First-principles data

Q: What does DFT-r2SCAN give for the (20-21) surface of Lu3In (P63/mmc)?
A: The surface formation energy is 1.1 J m⁻².